Formula & Space group & System & Theory & Remark & Result \\
\hline
FInO₃Se & P1̄ & - & r²SCAN & - & rms displacement along one axis at 298 K (In) 0.085 Å; rms displacement along one axis at 298 K (Se) 0.093 Å; rms displacement along one axis at 298 K (O) 0.119 Å; rms displacement along one axis at 298 K (F) 0.132 Å \\
Ba4CoRe2O12 & R-3m & at 300 K & r2SCAN+U & - & median free path (heat carriers) 18 nm; median speed (heat carriers) 2.3 km/s; median lifetime (heat carriers) 7.3 ps \\
ordered Mg₂Ge₀.₅Si₀.₅ & R3̄m & for T = 600 K & r²SCAN & - & cubic forces at classical thermal displacements percent of harmonic 28; four phonon percent of heat carrying phonons scattering 11; tunnelling percent of conductivity 9 \\
C₁₂H₂₄MgO₂ & P1̄ & hole carriers & HSE06+SOC & The holes are so heavy that they may hop rather than move in bands, which the calculation assumes & Seebeck coefficient at 300 K (doping 1e+18 per cm³) 690 μV/K; Seebeck coefficient at 300 K (doping 1e+19 per cm³) 491 μV/K; Seebeck coefficient at 300 K (doping 1e+20 per cm³) 291 μV/K; Seebeck coefficient at 300 K (doping 1e+21 per cm³) 68 μV/K \\